crystal & symmetry & method & remark & calculated bandgap energy [eV] \\
\hline
monoclinic K$_2$NpI$_4$Cl$_2$ & C2/m, No. 12 & HSE06 & - & 2.24 \\
triclinic CsK$_2$Fe$_3$(P$_2$O$_7$)$_2$Cl & P$\bar{1}$, No. 2 & HSE06 & - & 3.96 \\
RbBaUO4 & I4mm & HSE06 & - & 3.65 \\
VCoPt3 & C2/c & r2SCAN & - & 0.00 \\
tetragonal TiPd$_5$Si (titanium palladium silicide) & P4/mmm, No. 123 & HSE06 & - & 0.00 \\
monoclinic YAgSn$_2$S$_4$ (yttrium silver tin sulfide) & P2/m, No. 10 & HSE06 & - & 1.13 \\
tetragonal intermetallic LaAuZnGa$_2$ & I$\bar{4}$m2, No. 119 & r2SCAN & - & 0.00 \\
monoclinic CePmCl$_5$ (cerium promethium chloride) & P2$_1$/m, No. 11 & HSE06 & 4f levels left out & 1.00 \\